Calculated properties

An In atom (bonded to 5 O; 3.63 Å from the defect) at interstitial H (charge -1; as H on metal; nearest metals Ga at 1.6 Å, Zn at 2.4 Å, Zn at 2.4 Å, Zn at 2.8 Å and In at 3.0 Å) in low-density amorphous InGaZnO4 (5.24 g/cm³) was studied in HSE06 on r2SCAN geometries (remark: such values missed their lab check, which had only other elements; a learned potential made the glass; usually not the lowest form at this charge), where its nuclear quadrupole interaction constant C_Q(¹¹⁵In) equals 279 MHz.